Computed values

Cu4SiGeS6 in P1; LDA (remark: doubtful: it includes the strain energy of another functional's geometry); mixing energy relative to Cu2SiS3 and Cu2GeS3 in the Cc structure -0.102 meV/atom